Simulation summary

1. wurtzite gallium mononitride in P63mc, Li_Ga–P_N, charge +1, spin 1/2, about C1 symmetry, nucleus: Li with 3 N at 1.88 to 2.00 Å, 1 P at 2.28 Å and 3 Ga at 2.49 to 2.72 Å, part of the defect, 2.28 Å from the atom with the most spin: DD-PBE0 on HSE06 geometries (remark: this charge is never the stable one) ⁷Li isotropic hyperfine coupling constant 8.63 MHz, anisotropic ⁷Li hyperfine constant b (A∥ = a + 2b) 1.08 MHz, ⁷Li quadrupolar coupling constant CQ -0.41 MHz, Voronoi spin population of the atom 0.019 electrons